DFT results

Compound, Space group, Case, Method, Remark, ⁹¹Zr isotropic hyperfine coupling constant [MHz]
monoclinic zirconium oxide, P21/c, "iridium atom occupying a zirconium lattice site, charge -2, spin 1/2, about C1 symmetry, nucleus: Zr with 7 O at 2.03 to 2.29 Å, 3.81 Å from the atom with the most spin", HSE, hardly checked against measurements for such a metal; this charge is never the stable one; the isotropic part is numerically unsure by about 3 MHz; the isotropic part lacks core polarization, 4.03
hafnium zirconate, Pc, "tantalum–nitrogen defect pair (Ta_Hf–N_O), polar orthorhombic phase, Hf and Zr in alternate (001) planes, charge -1, spin 1/2, on the O site with 2 Hf and 2 Zr at a mean 2.19 Å, about C1 symmetry, nucleus: Zr with 7 O at 2.04 to 2.25 Å, 3.46 Å from the atom with the most spin", PBEsol on HSE06 geometries, hardly checked against measurements for such a metal; the isotropic part is numerically unsure by about 3 MHz; the isotropic part lacks core polarization, -10.9